DFT results

ωB97M-V/SMD//B3LYP-D4 gives the aqueous cleavage of the Si-Si bond of SiHF-Si on an edge of a ten-atom silicon cage capped with H, as on a (100) face (a cluster model of silicon), by water (helped by NH3) (explicit solvation by 3 further H2O, 1 mol dm⁻³ etchant, by an associative mechanism) (remark: this method missed its lab check; no saddle was found, so a constrained structure stands in for it) a relative electronic energy of TS2 (Si–Si scission, separated reactants = 0) of -40.0 kJ mol⁻¹.